Computed values

formula & symmetry & method & bulk modulus K [GPa] & expt. \\
\hline
wurtzite cadmium(II) selenide & - & r2SCAN & 51 & bulk modulus 55 GPa \\
Y$_{2}$Sn$_{3}$Sb & Amm2 & r²SCAN+rVV10 & 66 & - \\
Ag3Au5 & Cmmm & r2SCAN & 134 & - \\
Ag$_{2}$HgGeSeS$_{3}$ & Cm & r2SCAN & 53 & - \\
Hf$_{2}$NbAl & Cmcm & r2SCAN & 127 & - \\
Bi2CuSe3Cl & C2/m & r²SCAN+rVV10 & 41 & - \\
NiAs$_{2}$O$_{4}$ & P4$_{2}$/mbc & r2SCAN & 74 & - \\
LN-type zinc tin trioxide & - & r2SCAN & 194 & - \\
FeIrO$_{4}$ & P2/c & r2SCAN & 187 & - \\
DyYO$_{3}$ & C2 & r2SCAN & 153 & - \\
Sc3FeC4 & Immm & r2SCAN & 171 & - \\
NaMgAu & Pnma & r2SCAN & 40 & - \\